Simulation summary

Within r²SCAN+U, Ca2MnAsO6 [P21/m] is found to have a conduction-band density-of-states effective mass of 1.2 m0, an effective density of states for electrons at T = 300 K of 3.4e+19 cm⁻³, an E(next same-spin CB) − E(lowest CB) of 0.09 eV, a hole effective mass of 6.4 m0, a hole DOS mass mdh of 6.3 m0 and a valence band effective density of states Nv at 300 K of 4e+20 cm⁻³.

YPdF5 [P-1] was studied in HSE06 hybrid DFT, where its calculated bandgap equals 3.8 eV.

Within r²SCAN+rVV10, Ac2SnAt2 [R-3m] is found to have an average partial charge on actinium by Bader partitioning of 1.75 e, an average partial charge on tin by Bader partitioning of -2.07 e and an average partial charge on astatine by Bader partitioning of -0.71 e.

Within r²SCAN+rVV10, Hg5Re2O10 [P21/c] is found to have a formation energy of -1.1 eV per atom.

KPb2PuBr8 [P2/m] was studied in r²SCAN+U, where its Bader volume averaged over K sites equals 21.8 Å3, its Bader volume averaged over Pb sites equals 26.4 Å3, its Bader volume averaged over Pu sites equals 21.8 Å3 and its Bader volume averaged over Br sites equals 42.9 Å3.

Nb8O3(PO4)(P2O7)7 [P1] was studied in r2SCAN meta-GGA, where its bulk modulus equals 47 GPa.

Within r2SCAN meta-GGA, Ba2Ag3Ga [Imm2] is found to have an average partial charge on barium by Bader partitioning of 1.26 e, an average partial charge on silver by Bader partitioning of -0.67 e and an average partial charge on gallium by Bader partitioning of -0.51 e.

Sr5Sn3F [I4/mcm] was studied in HSE06 hybrid DFT, where its maximum absolute site-projected moment within Sn spheres equals 0.11 Bohr magnetons.